DFT results

sublimation In2(C2H6NO)2(Et)4(s) → In2(C2H6NO)2(Et)4(g) (C2H6NO has SMILES NCC[O-]), molecular crystal, space group P21/c, 2 formula units per primitive cell, hypothetical packing copied from the Al analogue | rev-vdW-DF2 (remark: this method missed its lab check on differences between like compounds; probably too high, as the crystal has no thermal expansion or disorder) | entropy of sublimation at 298 K and 1 bar: 245 J/(mol K)
sublimation Mg2(thd)2(dmamp)2(s) → Mg2(thd)2(dmamp)2(g), molecular crystal, space group P-1, 1 formula unit per primitive cell | rev-vdW-DF2 (remark: this method missed its lab check on differences between like compounds; probably too high, as the crystal has no thermal expansion or disorder; a very soft mode may overstate the entropy and pressure) | entropy of sublimation at 298 K and 1 bar: 311 J/(mol K)
solid Mn(hfac)2(C3H6O)2 (C3H6O has SMILES CC(C)=O), molecular crystal, space group Cc, an ordered model of a disordered crystal | rev-vdW-DF2 (remark: this method missed its lab check on differences between like compounds; probably too high, as the crystal has no thermal expansion or disorder; a very soft mode may overstate the entropy and pressure) | entropy of sublimation at 298 K and 1 bar: 324 J/(mol K)
solid Fe(C9H11O)(C5H5) (C9H11O has SMILES CCCC([O-])=C1C=CC=C1), molecular crystal, space group P212121, 4 formula units per primitive cell | rev-vdW-DF2 (remark: this method missed its lab check on differences between like compounds; probably too high, as the crystal has no thermal expansion or disorder) | entropy of sublimation at 298 K and 1 bar: 223 J/(mol K)